Computed values

formula; symmetry; system; functional; remark; result
TiB2; P6/mmm; AlB2-type structure, in tension along [2-1-10], other stresses relaxed; r2SCAN meta-GGA; -; "transverse strain ε_⊥ orthogonal to [0001] and the load under an applied tensile strain of 1% -0.1 %; transverse strain ε_⊥ orthogonal to [0001] and the load under an applied tensile strain of 2.5% -0.2 %; transverse strain ε_⊥ orthogonal to [0001] and the load under an applied tensile strain of 5% -0.3 %; transverse strain ε_⊥ orthogonal to [0001] and the load under an applied tensile strain of 7.5% -0.4 %; transverse strain ε_⊥ orthogonal to [0001] and the load under an applied tensile strain of 10% -0.5 %; transverse strain ε_⊥ orthogonal to [0001] and the load under an applied tensile strain of 12.5% -0.5 %"
hafnium disulphide; #164; 1T phase, [0001] uniaxial tensile loading, remaining stresses relaxed to zero; r²SCAN+rVV10; -; "transverse strain ε_⊥ orthogonal to [2-1-10] and the load under an applied tensile strain of 12.5% -0.1 %; transverse strain ε_⊥ orthogonal to [2-1-10] and the load under an applied tensile strain of 15% -0.1 %"
zirconium monocarbide; #225; under uniaxial tension along [100], all other stress components relaxed; r2SCAN meta-GGA; past the first instability in r2SCAN; "transverse strain ε_⊥ orthogonal to [010] and the load under an applied tensile strain of 10% -1.5 %; transverse strain ε_⊥ orthogonal to [010] and the load under an applied tensile strain of 12.5% -1.8 %; transverse strain ε_⊥ orthogonal to [010] and the load under an applied tensile strain of 15% -2.0 %; transverse strain ε_⊥ orthogonal to [010] and the load under an applied tensile strain of 17.5% -2.3 %; transverse strain ε_⊥ orthogonal to [010] and the load under an applied tensile strain of 20% -2.4 %; transverse strain ε_⊥ orthogonal to [010] and the load under an applied tensile strain of 22.5% -2.6 %"
trimolybdenum silicide; #223; Cr3Si structure, under uniaxial tensile stress along [110]; r2SCAN meta-GGA; -; "transverse strain ε_⊥ orthogonal to [001] and the load under an applied tensile strain of 15% -4.9 %; transverse strain ε_⊥ orthogonal to [001] and the load under an applied tensile strain of 17.5% -5.6 %"
Ge3N4; P63/m; β-Si3N4-type structure, in tension along [10-10], other stresses relaxed; r2SCAN meta-GGA; past the peak, where the crystal may have given way; transverse strain along [0001] at 23.1% tensile strain -0.8 %
cobalt metal; #225; under uniaxial tension along [100], all other stress components relaxed; GGA-PBEsol; past the first instability in PBEsol; "transverse strain ε_⊥ orthogonal to [010] and the load under an applied tensile strain of 15% -3.8 %; transverse strain ε_⊥ orthogonal to [010] and the load under an applied tensile strain of 17.5% -4.2 %; transverse strain ε_⊥ orthogonal to [010] and the load under an applied tensile strain of 20% -4.5 %; transverse strain ε_⊥ orthogonal to [010] and the load under an applied tensile strain of 22.5% -4.8 %; transverse strain ε_⊥ orthogonal to [010] and the load under an applied tensile strain of 25% -5.2 %; transverse strain ε_⊥ orthogonal to [010] and the load under an applied tensile strain of 27.5% -5.5 %"
copper; #225; ordered alloy with Ge on 1 of 16 Cu sites, neutral Cu15Ge cell of space group Im-3m, uniaxial tension along [110], other stress components relaxed; r2SCAN meta-GGA; -; "transverse strain ε_⊥ orthogonal to [001] and the load under an applied tensile strain of 8.8% 2.2 %; transverse strain ε_⊥ orthogonal to [001] and the load under an applied tensile strain of 10% 2.9 %"
nickel; #225; under uniaxial tension along [111], all other stress components relaxed; GGA-PBEsol; past the first instability in PBEsol; "transverse strain along [1-10] at 15% tensile strain -2.2 %; transverse strain along [1-10] at 17.5% tensile strain -2.4 %; transverse strain along [1-10] at 20% tensile strain -2.7 %; transverse strain along [1-10] at 22.5% tensile strain -2.8 %; transverse strain along [1-10] at 25% tensile strain -3.0 %; transverse strain along [1-10] at 27.5% tensile strain -3.2 %"
niobium trialuminide; #139; D0₂₂, [001] uniaxial compression, all other stress components zero; r2SCAN meta-GGA; -; "transverse strain ε_[100] under an applied compressive strain of 0.8% 0.1 %; transverse strain ε_[100] under an applied compressive strain of 2% 0.3 %; transverse strain ε_[100] under an applied compressive strain of 4% 0.7 %; transverse strain ε_[100] under an applied compressive strain of 6% 1.1 %; transverse strain ε_[100] under an applied compressive strain of 8% 1.6 %; transverse strain ε_[100] under an applied compressive strain of 10% 2.3 %"
titanium disilicide; #180; C40 crystal, stretched in the [10-10] direction, cell otherwise free to relax; r2SCAN meta-GGA; -; transverse strain along [-12-10] at 15% tensile strain -1.4 %
Nb; Im-3m; in tension along [111], other stresses relaxed; r2SCAN meta-GGA; -; "transverse strain along [1-10] at 1% tensile strain -0.5 %; transverse strain along [1-10] at 2.5% tensile strain -1.1 %; transverse strain along [1-10] at 3.8% tensile strain -1.7 %; transverse strain along [1-10] at 4.4% tensile strain -1.9 %; transverse strain along [1-10] at 5% tensile strain -2.2 %; transverse strain along [1-10] at 7.5% tensile strain -3.2 %"
molybdenum; #229; ordered alloy with Se on 1 of 16 Mo sites, Mo15Se (Pm-3m), neutral cell, [100] uniaxial tension with lateral and shear stresses relaxed; r2SCAN meta-GGA; -; "transverse strain ε_⊥ orthogonal to [010] and the load under an applied tensile strain of 13.3% -4.0 %; transverse strain ε_⊥ orthogonal to [010] and the load under an applied tensile strain of 15% -4.6 %; transverse strain ε_⊥ orthogonal to [010] and the load under an applied tensile strain of 17.5% -5.9 %"
magnesium aluminum oxide; #227; spinel structure, uniaxial tension along [100], other stresses relaxed; r2SCAN meta-GGA; -; transverse strain along [010] at 15% tensile strain -4.0 %
TiN; Fm-3m; ordered alloy with S on 1 of 8 N sites, neutral Ti8N7S cell of symmetry Fm-3m, in tension along [100], other stresses relaxed; r2SCAN meta-GGA; -; "transverse strain along [010] at 15% tensile strain -2.2 %; transverse strain along [010] at 17.5% tensile strain -2.5 %; transverse strain along [010] at 20% tensile strain -2.8 %"
wolfram; #229; ordered alloy with Zn on 1 of 16 W sites, W15Zn (Pm-3m), neutral cell, [100] uniaxial tension with lateral and shear stresses relaxed; r2SCAN meta-GGA; -; "transverse strain ε_⊥ orthogonal to [010] and the load under an applied tensile strain of 1% -0.3 %; transverse strain ε_⊥ orthogonal to [010] and the load under an applied tensile strain of 2.5% -0.7 %; transverse strain ε_⊥ orthogonal to [010] and the load under an applied tensile strain of 5% -1.4 %; transverse strain ε_⊥ orthogonal to [010] and the load under an applied tensile strain of 7.5% -2.2 %; transverse strain ε_⊥ orthogonal to [010] and the load under an applied tensile strain of 10% -3.0 %; transverse strain ε_⊥ orthogonal to [010] and the load under an applied tensile strain of 12.5% -3.9 %"
beryllia; #186; B4 structure, tensile axis ∥ [2-1-10], uniaxial stress state; r2SCAN meta-GGA; past the first instability in r2SCAN; "transverse strain along [0001] at 22.5% tensile strain -3.6 %; transverse strain along [0001] at 25% tensile strain -4.0 %; transverse strain along [0001] at 27.5% tensile strain -4.3 %; transverse strain along [0001] at 30% tensile strain -4.7 %; transverse strain along [0001] at 32.5% tensile strain -5.1 %"
MgF2; P42/mnm; rutile-type structure, in tension along [001], other stresses relaxed; r2SCAN meta-GGA; -; "transverse strain along [100] at 1% tensile strain -0.3 %; transverse strain along [100] at 2.5% tensile strain -0.7 %; transverse strain along [100] at 5% tensile strain -1.3 %; transverse strain along [100] at 7.5% tensile strain -2.0 %; transverse strain along [100] at 10% tensile strain -2.5 %; transverse strain along [100] at 12.5% tensile strain -3.1 %"
table salt; #225; under uniaxial tension along [111], all other stress components relaxed; r2SCAN meta-GGA; past the first instability in r2SCAN; "transverse strain along [1-10] at 37.5% tensile strain -2.5 %; transverse strain along [1-10] at 40% tensile strain -2.2 %; transverse strain along [1-10] at 42.5% tensile strain -1.8 %; transverse strain along [1-10] at 45% tensile strain -1.3 %; transverse strain along [1-10] at 47.5% tensile strain -0.7 %; transverse strain along [1-10] at 50% tensile strain -0.2 %"
Ru; Fm-3m; under a constant hydrostatic pressure of 8 GPa, in tension along [111], other stresses relaxed, stress and strain counted from the hydrostatic state; r2SCAN meta-GGA; past the first instability in r2SCAN; "transverse strain ε_⊥ orthogonal to [1-10] and the load under an applied tensile strain of 20% -2.8 %; transverse strain ε_⊥ orthogonal to [1-10] and the load under an applied tensile strain of 22.5% -3.1 %; transverse strain ε_⊥ orthogonal to [1-10] and the load under an applied tensile strain of 25% -3.4 %"
ZnS; F-43m; in tension along [111], other stresses relaxed; r2SCAN meta-GGA; -; "transverse strain along [1-10] at 1% tensile strain -0.2 %; transverse strain along [1-10] at 2.5% tensile strain -0.6 %; transverse strain along [1-10] at 5% tensile strain -1.1 %; transverse strain along [1-10] at 7.5% tensile strain -1.5 %; transverse strain along [1-10] at 10% tensile strain -1.8 %; transverse strain along [1-10] at 12.5% tensile strain -2.0 %"
platinum dialuminide; #225; CaF2-type, [111] compression, all other stresses relaxed to zero; r2SCAN meta-GGA; past the first instability in r2SCAN; "transverse strain ε_⊥ orthogonal to [1-10] and the load under an applied compressive strain of 20% 6.9 %; transverse strain ε_⊥ orthogonal to [1-10] and the load under an applied compressive strain of 22% 7.6 %; transverse strain ε_⊥ orthogonal to [1-10] and the load under an applied compressive strain of 24% 8.5 %"
Mo3Al; Pm-3n; Cr3Si-type structure, in tension along [110], other stresses relaxed; r2SCAN meta-GGA; -; "transverse strain along [001] at 15% tensile strain -2.3 %; transverse strain along [001] at 17.5% tensile strain -2.7 %; transverse strain along [001] at 20% tensile strain -3.0 %; transverse strain along [001] at 22.5% tensile strain -3.3 %; transverse strain along [001] at 25% tensile strain -3.7 %; transverse strain along [001] at 27.5% tensile strain -4.1 %"
tantalum monocarbide; #225; under uniaxial tension along [110], all other stress components relaxed; r2SCAN meta-GGA; past the first instability in r2SCAN; "transverse strain ε_⊥ orthogonal to [001] and the load under an applied tensile strain of 40% -8.5 %; transverse strain ε_⊥ orthogonal to [001] and the load under an applied tensile strain of 42.5% -8.8 %; transverse strain ε_⊥ orthogonal to [001] and the load under an applied tensile strain of 45% -9.2 %"
ruthenium monosilicide; #221; stretched along [111] with all other stress components relaxed to a constant 2 GPa hydrostatic tension, stress and strain in excess of their hydrostatic values; r2SCAN meta-GGA; past the first instability in r2SCAN; "transverse strain ε_⊥ orthogonal to [1-10] and the load under an applied tensile strain of 22.5% -5.6 %; transverse strain ε_⊥ orthogonal to [1-10] and the load under an applied tensile strain of 25% -6.2 %; transverse strain ε_⊥ orthogonal to [1-10] and the load under an applied tensile strain of 27.5% -6.7 %; transverse strain ε_⊥ orthogonal to [1-10] and the load under an applied tensile strain of 30% -7.2 %; transverse strain ε_⊥ orthogonal to [1-10] and the load under an applied tensile strain of 32.5% -7.7 %"
CoSi2; Fm-3m; fluorite-type structure, in tension along [211], other stresses relaxed; r2SCAN meta-GGA; past the first instability in r2SCAN; "transverse strain along [01-1] at 17.5% tensile strain -9.0 %; transverse strain along [01-1] at 20% tensile strain -9.7 %; transverse strain along [01-1] at 22.5% tensile strain -10.5 %; transverse strain along [01-1] at 25% tensile strain -11.6 %; transverse strain along [01-1] at 26.2% tensile strain -12.2 %; transverse strain along [01-1] at 27.5% tensile strain -13.5 %"
boron monoarsenide; #216; uniaxial tension along [111] superimposed on a constant hydrostatic pressure of 8 GPa, other stress components relaxed, stress and strain relative to the hydrostatic state; r2SCAN meta-GGA; -; "transverse strain ε_⊥ orthogonal to [1-10] and the load under an applied tensile strain of 1% -0.1 %; transverse strain ε_⊥ orthogonal to [1-10] and the load under an applied tensile strain of 2.5% -0.3 %; transverse strain ε_⊥ orthogonal to [1-10] and the load under an applied tensile strain of 5% -0.5 %; transverse strain ε_⊥ orthogonal to [1-10] and the load under an applied tensile strain of 7.5% -0.7 %; transverse strain ε_⊥ orthogonal to [1-10] and the load under an applied tensile strain of 10% -0.8 %; transverse strain ε_⊥ orthogonal to [1-10] and the load under an applied tensile strain of 12.5% -0.9 %"
indium(III) phosphide; #216; ordered alloy with Mn on 1 of 8 In sites, charge-neutral In7MnP8 cell with F-43m symmetry, under [111] uniaxial tensile stress, remaining stresses zero; r2SCAN meta-GGA; -; "transverse strain along [1-10] at 15% tensile strain -2.6 %; transverse strain along [1-10] at 17.5% tensile strain -2.7 %; transverse strain along [1-10] at 20% tensile strain -2.6 %; transverse strain along [1-10] at 22.5% tensile strain -2.4 %"
pentatungsten trisilicide; #140; W5Si3 structure, under uniaxial tensile stress along [001]; r2SCAN meta-GGA; past the first instability in r2SCAN; "transverse strain ε_⊥ orthogonal to [100] and the load under an applied tensile strain of 7.5% -1.7 %; transverse strain ε_⊥ orthogonal to [100] and the load under an applied tensile strain of 10% -2.2 %; transverse strain ε_⊥ orthogonal to [100] and the load under an applied tensile strain of 12.5% -2.7 %; transverse strain ε_⊥ orthogonal to [100] and the load under an applied tensile strain of 15% -3.2 %; transverse strain ε_⊥ orthogonal to [100] and the load under an applied tensile strain of 17.5% -3.6 %; transverse strain ε_⊥ orthogonal to [100] and the load under an applied tensile strain of 20% -4.0 %"
Ti2AlC; #194; MAX-phase structure under uniaxial tensile stress along [0001], lateral and shear stresses relaxed to zero; r2SCAN meta-GGA; -; "transverse strain along [2-1-10] at 15% tensile strain -1.9 %; transverse strain along [2-1-10] at 17.5% tensile strain -2.1 %; transverse strain along [2-1-10] at 20% tensile strain -2.2 %; transverse strain along [2-1-10] at 22.5% tensile strain -2.3 %; transverse strain along [2-1-10] at 25% tensile strain -2.4 %; transverse strain along [2-1-10] at 27.5% tensile strain -2.4 %"
beryllium telluride; #216; under uniaxial tension along [110], all other stress components relaxed; r2SCAN meta-GGA; -; "transverse strain along [001] at 30% tensile strain -12.5 %; transverse strain along [001] at 32.5% tensile strain -13.5 %"
P; Cmce; black-phosphorus-type structure, axes a < c < b, in tension along [010], other stresses relaxed; r²SCAN+rVV10; -; "transverse strain ε_⊥ orthogonal to [100] and the load under an applied tensile strain of 1% 0.1 %; transverse strain ε_⊥ orthogonal to [100] and the load under an applied tensile strain of 2.5% 0.2 %; transverse strain ε_⊥ orthogonal to [100] and the load under an applied tensile strain of 5% 0.5 %"
ruthenium oxide; #136; rutile structure, uniaxial tensile stress along [110]; r2SCAN meta-GGA; "run without spin, though a magnetic state lies lower at the highest stress; past the peak, where the crystal may have given way; past the first instability in r2SCAN"; transverse strain ε_⊥ orthogonal to [001] and the load under an applied tensile strain of 9.7% 4.6 %